First-principles data

| Crystal | Symmetry | Case | Theory | Result |
|---|---|---|---|---|
| CrMo5Ti2N8 | P3m1 | - | PET-OMat-S (machine-learned potential) | shear modulus (Hill average) 185.3 GPa; Young's modulus (Hill average) 463.4 GPa; elastic constant C11 518.2 GPa; elastic constant C12 176.2 GPa; elastic constant C13 185.6 GPa; elastic constant C33 679.4 GPa |
| Bi2Te3 | - | sheet | HSE06@PBE | ionization energy 5.68 eV |